Within r²SCAN+rVV10 with HSE06 band edges, CuZn(110) on a magnesium silicon nitride (010) substrate is found to have an n-type SBH of 2.97 eV.
Within r²SCAN+rVV10 with HSE06 band edges, Pmc21 AlGaN2(010) [wurtzite (10-10)] on P21/m V2O5(001) is found to have a VBO (film − the substrate) of 1.26 eV and a CBO (film − the substrate) of 2.82 eV.
Within r²SCAN+rVV10 with HSE06 band edges, P4/mmm PdHg(101) on P63mc ZnO(11-20) (remark: this method failed a lab check: a barrier's change between two metals on one substrate) is found to have an n-type SBH of 0.49 eV and a p-type SBH of 2.03 eV.
Within r²SCAN+rVV10 with HSE06 band edges, tetragonal diplatinum silicide (101) on a tetragonal Ba4As2O(001) substrate (remark: this method failed a lab check: a barrier's change between two metals on one substrate) is found to have an n-type SBH of 0.57 eV and a p-type SBH of 0.56 eV.